First-principles data

[r²SCAN+rVV10] wurtzite AlN with Si on 2.08% of the cation sites and C on 2.08% of the anion sites, stress-free, one quasi-random Al47SiCN47 cell (remark: not checked against measurements): a = 3.104 angstrom, unit-cell edge c = 4.974 angstrom